Calculations on N_As in zincblende AsGa (F-43m) (q = 0, point group Td) with PBEsol at r2SCAN's lattice yield a N–Ga separation averaged over 4 neighbours of the defect's nitrogen atom (64-site supercell, single-k-point sampling) of 2.073 Å.
With r2SCAN, we obtain for N_P in zincblende GaP (F-43m) (q = 0, point group Td) a N–Ga separation averaged over 4 neighbours of the defect's nitrogen atom (64-site supercell, single-k-point sampling) of 2.069 Å and a total spin magnetic moment of 0 Bohr magnetons.